Sr2ZnWO6 (Fm-3m) / r²SCAN / CBM effective mass 1.80 mₑ
GdScGe2O7 (C2, no. 5) / r²SCAN / CBM effective mass 0.49 mₑ
Zn(HSeO3)2·4H2O (C2/c, no. 15) / r²SCAN+rVV10 / CBM effective mass 4.20 mₑ
LiBaYO3 (Cmcm, no. 63) / r²SCAN / CBM effective mass 0.59 mₑ
GeO2 (I-4m2, no. 119) / r²SCAN / CBM effective mass 0.52 mₑ
K5NaP2 (P6_3/mmc, no. 194) / r²SCAN+rVV10 / CBM effective mass 0.19 mₑ
C16H14N4 (P-1, no. 2) / r²SCAN+rVV10 / CBM effective mass 7.90 mₑ
SrCaCuF6 (P-31c) / r²SCAN / CBM effective mass 49.00 mₑ
CaSn2S4 (Ama2) / r²SCAN+rVV10 / CBM effective mass 0.49 mₑ
CaLa2HfO6 (R3, no. 146) / r²SCAN / CBM effective mass 6.50 mₑ
SeF4 (P2_12_12_1, no. 19) / r²SCAN+rVV10 / CBM effective mass 3.00 mₑ
NaBaUCl6 (P-31c, no. 163) / r²SCAN+U / CBM effective mass 7.20 mₑ